First-principles data

r2SCAN with semicore states gives a Zn atom (bonded to 4 O at 1.91 to 2.05 Å) in low-density amorphous InGaZnO4 (5.53 g/cm³) (defect-free, quenched sample 1) (remark: such values missed their lab check; a learned potential made the glass) a zinc-67 quadrupolar coupling C_Q of 17.5 MHz.